LAK on r²SCAN geometries predicts that a Zn atom (bonded to 4 O; 3.81 Å from the defect) at interstitial H (charge -1; as a hydroxyl; nearest metals Zn at 2.2 Å, Zn at 2.3 Å, Ga at 2.4 Å, In at 2.7 Å and In at 3.0 Å) in amorphous InGaZnO4 (remark: such values missed their lab check; a learned potential made the glass; it may ionize in a larger cell; metals trap two of the electrons, and in HSE06 such forms are almost never as stable as charge +1; includes a lasting rearrangement of the glass) has a quadrupole coupling C_Q of ⁶⁷Zn of -20.7 MHz.